{"compound": "CsTaF6", "space_group": "R-3", "method": "GGA-PBEsol", "computed band gap [eV]": 6.52}
{"compound": "TiCoAgAl", "space_group": "I-4m2", "method": "HSE12s", "remark": "doubtful: it relaxed to a cell whose proportions differ from the given one's by over 8%", "computed band gap [eV]": 0.00}
{"compound": "orthorhombic Ag2ZnBr4", "space_group": "Aem2", "method": "HSE", "computed band gap [eV]": 2.62}
{"compound": "monoclinic ZrPt3Ge2Si2", "space_group": "Pm", "system": "keeping the ZrNi3Ge2Si2 lattice", "method": "HSE", "computed band gap [eV]": 0.00}